First-principles data

crystal  method  remark  result
Sr(111) on TiB(101) (FeB structure)  r2SCAN+rVV10  -  ideal work of separation (W$_{sep}$) 1.90 J/m^2; work of adhesion W$_{ad}$ (at most 2γ_metal) 0.86 J/m^2; equilibrium contact angle 0 deg; interfacial distance 2.11 angstrom
Pm-3m LiTl(111) on R-3m Bi4Se3(0001)  r2SCAN+rVV10  -  separation work 0.77 J/m^2; closest atomic contact across the interface 2.50 angstrom; work function of LiTl minus that of Bi$_{4}$Se$_{3}$ -1.84 eV
WS$_{2}$(0001) on top of orthorhombic BaTiO$_{3}$(100)  r2SCAN+rVV10  -  separation work 0.52 J/m^2; closest atomic contact across the interface 2.83 angstrom; dipole potential step across the interface -0.32 eV
Sb$_{2}$Te$_{2}$Se(0001) on top of tetragonal HfO$_{2}$(101)  r2SCAN+rVV10  -  separation work 0.33 J/m^2; closest atomic contact across the interface 3.20 angstrom; dipole potential step across the interface -0.22 eV
Nb$_{5}$B$_{6}$(010) on top of GaP(110)  r2SCAN+rVV10  this method failed a lab check: work of separation  separation work 3.25 J/m^2
Cd(0001) coating on lithiophosphate-type Li$_{3}$PO$_{4}$(010)  r2SCAN+rVV10  this method failed a lab check: a work of adhesion's change between two substrates  ideal work of separation (W$_{sep}$) 0.39 J/m^2; work of adhesion W$_{ad}$ (at most 2γ_metal) 0.39 J/m^2; equilibrium contact angle 98 deg
NbO(100) on top of tetragonal ZrO$_{2}$(001)  r2SCAN+rVV10  this method failed a lab check: work of separation  separation work 1.89 J/m^2
Pnma Fe3C(010) on R-3m SrCN2(11-20)  r2SCAN+rVV10  this method failed a lab check: work of separation  separation work 0.91 J/m^2
δ-NbN(100) on top of CaCd$_{2}$Sb$_{2}$(0001)  r2SCAN+rVV10  this method failed a lab check: work of separation  separation work 0.83 J/m^2
ZnTiO$_{3}$(0001) on top of GeSe(100)  r2SCAN+rVV10  -  separation work 0.59 J/m^2; closest atomic contact across the interface 2.58 angstrom; dipole potential step across the interface 0.56 eV
NbP(103) on top of NiSi(001)  r2SCAN+rVV10  -  separation work 2.95 J/m^2; closest atomic contact across the interface 2.24 angstrom; work function of NbP minus that of NiSi 0.42 eV
CuAu$_{3}$(111) on top of WS$_{2}$(0001)  r2SCAN+rVV10  this method failed a lab check: work of separation  separation work 0.61 J/m^2